First-principles data

crystal & space group & system & method & Λ$_{median}$ of heat-carrying phonons [nm] & median phonon group velocity (heat-carrying modes) [km s⁻¹] & median relaxation time τ of the heat carriers [ps] \\
\hline
AgLaBaO$_3$ & P2$_1$/m & at T = 300 K & r2SCAN meta-GGA & 12 & 1.8 & 8.0 \\
α-WB & I41/amd & at 600 K & r2SCAN meta-GGA & 37 & 3.1 & 12 \\
TaFeNi$_2$O$_6$ & R3 & at T = 300 K & r²SCAN+U & 76 & 3.3 & 16 \\
Ga$_3$In$_2$La$_3$O$_{12}$ & Ia$\bar{3}$d & at T = 600 K & r2SCAN meta-GGA & 54 & 3.0 & 16 \\
CaMn2F6 & P42/mnm & at 300 K & r²SCAN+U & 7.5 & 2.7 & 2.6 \\
AlNbO4 & Pbcn & at 600 K & r2SCAN meta-GGA & 3.7 & 3.6 & 1.0 \\
Mn$_2$CaP$_2$ & P$\bar{3}$m1 & at T = 600 K & r2SCAN meta-GGA & 31 & 3.2 & 8.9 \\
SnHfS$_3$ & Pnma & at T = 600 K & r²SCAN+rVV10 & 9.5 & 1.7 & 4.5 \\
AlSiP & R3m & at T = 300 K & r2SCAN meta-GGA & 220 & 4.4 & 48 \\
orthorhombic Ba$_{3}$ThSe$_{7}$ & #44 & at 300 K & r²SCAN+rVV10 & 23 & 1.6 & 11 \\
Al$_2$NiGeO$_6$ & R3 & at T = 600 K & r²SCAN+U & 30 & 4.9 & 5.6 \\
ordered Mg$_{0.5}$Zn$_{0.5}$S & Cm & at T = 600 K & r2SCAN meta-GGA & 56 & 3.0 & 18 \\
tetrahedral lithium iron(III) oxide & - & at T = 300 K & r²SCAN+U & 83 & 3.2 & 24 \\
SnCrF$_4$ & C2/c & at T = 300 K & r²SCAN+U & 7.1 & 2.0 & 3.2 \\
K4ZnAs2 & R-3m & at 300 K & r²SCAN+rVV10 & 14 & 1.9 & 6.8 \\
Sc$_2$Se$_2$S & C2/m & at T = 600 K & r2SCAN meta-GGA & 15 & 2.6 & 5.7 \\
stibivanite (VSb$_2$O$_5$) & C2/c & at T = 300 K & r²SCAN+U & 15 & 2.1 & 7.6 \\
FeSeS & P2$_1$/c & at T = 600 K & r2SCAN meta-GGA & 31 & 3.7 & 8.0 \\
CoSnO$_3$ (cobalt metastannate) & R3c & at T = 300 K & r²SCAN+U & 86 & 3.4 & 21 \\
CdCu$_2$SiTe$_2$S$_2$ & C2 & at T = 300 K & r2SCAN meta-GGA & 130 & 2.3 & 47 \\
orthorhombic perovskite NbSrO$_3$ & - & at T = 300 K & r2SCAN meta-GGA & 4.7 & 3.0 & 1.8 \\
MgAg$_2$GeTe$_4$ & I$\bar{4}$2m & at T = 300 K & r²SCAN+rVV10 & 9.6 & 1.4 & 8.8 \\
beta-cobalt tetraborate & - & at T = 300 K & r²SCAN+U & 110 & 5.3 & 18 \\
LiBO2 & I-42d & at 600 K & r2SCAN meta-GGA & 23 & 6.1 & 3.2 \\